Simulation summary

DFT-r2SCAN run on Zr2CoNiPb2 [P-4m2] finished: volumetric mass density = 9.870 g cm⁻³, mean NN distance = 2.685 angstrom, length of lattice vector a = 4.399 angstrom, c-axis length = 6.211 angstrom, mean bond length between the Pb site and its 4 nearest neighbours = 2.693 angstrom
DFT-PBEsol run on LaCrH6 [R-3m] finished: magnetic moment per atom = 0.00 Bohr magnetons per atom
DFT-r2SCAN run on Ba5YN6 [C2/m] finished: density of electronic states g(E) within roughly 0.4 eV on either side of the Fermi level = 1.144 states/eV per atom
DD-r2SCANH run on Sc2O3 [Pbca], +3.6% equibiaxial strain in (100), other strain components zero finished: calculated min. direct gap = 6.589 eV [experiment: unstrained Sc2O3 (cubic, Ia-3): band gap = 6.0 eV]